With PBEsol, we obtain for orthorhombic CuF8Ir in Imm2, No. 44 a cell length a of 6.400 Å, a unit-cell edge length b of 7.456 Å, a unit-cell parameter c of 5.581 Å, a density of 5.085 g/cm³, a mean NN distance of 1.841 Å and a shortest bond length from Ir to its first coordination sphere of 1.859 Å.
With PBEsol, we obtain for Co3PdB2 in Fmm2 (+3% uniaxial strain along [001]) a net magnetization of 0.47 μB/atom.